{"compound": "Ir3Mn4PtSn4", "space_group": "P-43m", "system": "spins parallel", "method": "BLYP", "maximum spin magnetic moment on a single atom [Bohr magnetons]": 3.422, "electronic density of states near the Fermi level (within about 0.4 eV) [states/eV per atom]": 0.786, "spin polarisation in the vicinity of the Fermi level [%]": -37.01}
{"compound": "Sn3S4Te2", "space_group": "P3m1", "system": "on the lattice of Mo3S4Te2", "method": "r2SCAN+rVV10", "electronic density of states near the Fermi level (within about 0.2 eV) [states/eV per atom]": 0.277}
{"compound": "CuIn2S4V", "space_group": "Amm2", "method": "DFT-LDA", "electronic density of states near the Fermi level (within about 0.2 eV) [states/eV per atom]": 0.396, "spin polarisation in the vicinity of the Fermi level [%]": 29.52, "maximum spin magnetic moment on a single atom [Bohr magnetons]": 1.427}
{"compound": "AgBi2In2La", "space_group": "P-3m1", "system": "on the lattice of AgLi2LaBi2", "method": "TASK", "calculated VBM–CBM gap [eV]": 0.00}
{"compound": "Cs2MgSe3SiTe", "space_group": "Cm", "method": "DFT (PBEsol)", "⟨dNN⟩ (Cs site, 14-fold coordination) [Å]": 3.858}
{"compound": "IrMo2O6", "space_group": "P-3m1", "system": "at 7.5 GPa", "method": "r2SCAN meta-GGA", "remark": "not the ground state", "electronic density of states near the Fermi level (within about 0.2 eV) [states/eV per atom]": 0.168, "spin polarisation in the vicinity of the Fermi level [%]": -13.97, "maximum spin magnetic moment on a single atom [Bohr magnetons]": 1.388}
{"compound": "Au2CdGeSe4", "space_group": "Amm2", "method": "HSE06 hybrid DFT", "remark": "doubtful: it includes the strain energy of another functional's geometry", "ΔHf [eV atom⁻¹]": -0.17}
{"compound": "ordered Ge0.125Si0.875", "space_group": "R-3m", "method": "DFT (PBEsol)", "calculated VBM–CBM gap [eV]": 0.23}